Calculated properties

| Crystal | System | Theory | Remark | E − 0.5 E(perovskite SrZrO3) − 0.5 E(perovskite CaZrO3) [meV per formula unit] |
|---|---|---|---|---|
| 8-formula-unit SrZrO3 perovskite supercell with 4 Ca substituted for Sr | single quasirandom atomic arrangement, relaxed to σij = 0 | HSE06 on r²SCAN+rVV10 geometries | not checked against measurements; the perovskite cell's tilts and polarity may come from its cation order | 51.0 |